Cl6 Cs1 Ge1 K1 [F-43m]
functional: HISS
remark: doubtful: it includes the strain energy of another functional's geometry
mixing enthalpy with respect to I4/m K2GeCl6 and I4/m Cs2GeCl6: 7.067 meV/atom